DFT results

According to HISS, O vacancy with 2 added F atoms near the amorphous ZrO2/amorphous Al2O3 interface (0.1 angstroms inside the Al2O3 (amorphous) from interface 1) (remark: one site in one model; a metastable level in HSE06; a nearby site is lower; a lower state of another sort isn't counted; includes a wider rearrangement of the stack; involves a charge at which the stack's own anions bond to each other; its depth differs with its charge; the same calculation in HSE06 missed its lab check) has a transition level above valence band of amorphous ZrO2 (+2/+1) of 1.39 eV.
According to TASK, O vacancy with 2 added H atoms near the amorphous ZrO2/amorphous SiO2 interface (0.3 angstroms inside the ZrO2 (amorphous) from interface 1) (remark: one site in one model; the passivant doesn't stay bonded at the defect; a nearby site is lower; a lower state of another sort isn't counted; an unsure charge correction; the same calculation in HSE06 missed its lab check) has a transition level above valence band of amorphous ZrO2 (+4/+2) of 2.37 eV.